First-principles data

With DFT (PBEsol), we obtain for AsNbRu [F-43m, cubic] a static dielectric constant of 36.1.